- AlLi5Si2O8 [C2]: r2SCAN effective mass of holes in a direction inclined at 19° to [10−1] 3.9 m0, effective hole mass parallel to b 4.1 m0
- Pd2SrSiAs [I4mm]: r2SCAN ΔHf -0.8 eV per atom
- Na4P2S6 [C2/m]: HSE06 calculated bandgap 3.9 eV
- Tc7U4Ge6 [Im-3m]: r2SCAN site-resolved magnetic moment (U) 1.18 μB